Simulation summary

With r²SCAN, we obtain for Sc2CuAl3 in R-3m a shear modulus of 72 GPa and a modulus of elasticity in tension of 175 GPa. Calculations on GdV2O4 in I41/amd with HSE06 yield a highest magnetic moment on any atom of 6.84 μB and a magnetisation μ0M of 0.00 T.